Simulation summary

According to r²SCAN, Sr₄GaGe₃ in Pmm2, no. 25 has an absorption of a small sphere in water (400 to 700 nm) of 12 μm²/μm³ and an absorption of a small sphere in water (700 to 1350 nm) of 5.9 μm²/μm³.